Calculated properties

| compound | space group | case | method | remark | result |
|---|---|---|---|---|---|
| Ca3HfN6Sn2 | #12 | - | r²SCAN | - | orientationally averaged effective hole mass (harmonic average) 0.581 m₀; Hill shear modulus 108.8 GPa; E_VRH 267.4 GPa; alloy formation enthalpy from the R-3m parent compounds CaHfN2 and CaSnN2 51.25 meV/atom; isotropic Poisson ratio (VRH) 0.229; longitudinal sound velocity vl (polycrystalline) 6.881 km s⁻¹ |
| Ga2PoSe4 | #87 | - | r²SCAN | - | orientationally averaged effective hole mass (harmonic average) 0.830 m₀ |
| CdCu2GeS4 | #121 | - | LDA | doubtful: the gap is so narrow that the bands may be inverted | orientationally averaged effective hole mass (harmonic average) 0.175 m₀ |
| Ba3RaTe4 | #221 | - | HSEsol+SOC | - | orientationally averaged effective hole mass (harmonic average) 0.327 m₀; Hill shear modulus 18.01 GPa; E_VRH 45.56 GPa; largest normal-mode wavenumber at the simulation cell's Brillouin-zone center 101.9 cm-1; alloy formation enthalpy from the Fm-3m parent compounds RaTe and BaTe 5.138 meV/atom; isotropic Poisson ratio (VRH) 0.265 |
| RbKCdO2 | I4mm | - | SOGGA | - | orientationally averaged effective hole mass (harmonic average) 2.131 m₀ |
| In2S3 | #36 | - | r2SCAN+D3(BJ) | - | orientationally averaged effective hole mass (harmonic average) 0.809 m₀ |
| ordered Mg1.5Zn0.5AgF5 | #8 | - | LDA | doubtful | orientationally averaged effective hole mass (harmonic average) 3.590 m₀ |
| Ag2Cl3Rb | #71 | - | SCAN+rVV10 | - | orientationally averaged effective hole mass (harmonic average) 1.117 m₀ |
| Cs2H4Ni | #139 | - | MS0 | - | orientationally averaged effective hole mass (harmonic average) 8.859 m₀ |
| Te2Se | R3m | sheet, 1 layer | vdW-DF-C09 | - | orientationally averaged effective hole mass (harmonic average) 0.731 m₀ |
| Cl8Sn3 | #14 | - | rVV10 | - | orientationally averaged effective hole mass (harmonic average) 1.476 m₀ |
| S2SeTe3Zn6 | #1 | - | vdW-DF-cx | - | orientationally averaged effective hole mass (harmonic average) 0.268 m₀ |
| Ge4SSe3 | Cmc21 | sheet, 1 layer | rev-vdW-DF2 | - | orientationally averaged effective hole mass (harmonic average) 0.233 m₀ |
| CaZnW2O8 | I-4 | - | PBEsol | doubtful | orientationally averaged effective hole mass (harmonic average) 2.007 m₀ |
| ordered CdSi0.5Ge0.5P1.5As0.5 | #1 | - | PBEsol | - | orientationally averaged effective hole mass (harmonic average) 0.187 m₀; Hill shear modulus 36.24 GPa; E_VRH 93.45 GPa; largest normal-mode wavenumber at the simulation cell's Brillouin-zone center 456.6 cm-1; alloy formation enthalpy from the C2 parent compounds Cd2Si2P3As and Cd2Ge2P3As -0.109 meV/atom; isotropic Poisson ratio (VRH) 0.289 |
| CsRbY2Se4 | P-6m2 | - | mBEEF | - | orientationally averaged effective hole mass (harmonic average) 0.684 m₀ |
| Ti2Pd2GaSb | I-42d | - | N12 | doubtful | orientationally averaged effective hole mass (harmonic average) 1.144 m₀ |
| Cd2V2O7 | C2/m | - | r2SCAN+D3(BJ) | - | orientationally averaged effective hole mass (harmonic average) 2.031 m₀ |
| HgNO3I | Pnma | - | rVV10 | - | orientationally averaged effective hole mass (harmonic average) 3.195 m₀ |
| BiIr2SbSe2 | #4 | - | BLYP | - | orientationally averaged effective hole mass (harmonic average) 0.392 m₀ |
| PtS3Se7Sn4 | #8 | - | rVV10 | doubtful: differences from other cells or methods may come from unequal k-meshes, smearings or other settings | orientationally averaged effective hole mass (harmonic average) 0.395 m₀ |
| AgBr5K2 | #107 | - | r²SCAN | - | orientationally averaged effective hole mass (harmonic average) 0.294 m₀ |
| S4Se2Sn3 | #12 | - | LDA | doubtful | orientationally averaged effective hole mass (harmonic average) 0.625 m₀ |
| I6KMnSb | #149 | - | r2SCAN+rVV10 | doubtful | orientationally averaged effective hole mass (harmonic average) 2.279 m₀ |
| Mg5CdSSe5 | P31m | - | PBEsol+D3(BJ) | - | orientationally averaged effective hole mass (harmonic average) 0.505 m₀; alloy formation enthalpy from the P31m parent compounds Cd6SSe5 and Mg6SSe5 2.430 meV/atom |
| As2BaHfO8 | #12 | - | HSE06 | doubtful | orientationally averaged effective hole mass (harmonic average) 3.659 m₀ |
| ordered MgS0.2Te0.4Se0.4 | #8 | - | PBEsol | - | orientationally averaged effective hole mass (harmonic average) 0.615 m₀; alloy formation enthalpy from the Imm2 parent compounds Mg5SSe4 and Mg5STe4 8.481 meV/atom |
| rutile SnO2 | P42/mnm | - | r²SCAN | - | orientationally averaged effective hole mass (harmonic average) 1.426 m₀ |
| Au3TaSe2S2 | Cmm2 | - | PBEsol | - | orientationally averaged effective hole mass (harmonic average) 0.443 m₀; Hill shear modulus 19.51 GPa; E_VRH 50.12 GPa; largest normal-mode wavenumber at the simulation cell's Brillouin-zone center 368.4 cm-1; alloy formation enthalpy from the P-43m parent compounds Au3TaSe4 and Au3TaS4 -4.704 meV/atom; isotropic Poisson ratio (VRH) 0.284 |
| ordered In0.375Ga0.125Al0.5As | #6 | - | r²SCAN | - | orientationally averaged effective hole mass (harmonic average) 0.181 m₀ |
| As2SeTe2 | #166 | - | rVV10 | doubtful: the gap is so narrow that the bands may be inverted | orientationally averaged effective hole mass (harmonic average) 0.147 m₀ |
| Sn2SiSe2S2 | Cm | - | PBEsol | - | orientationally averaged effective hole mass (harmonic average) 0.208 m₀ |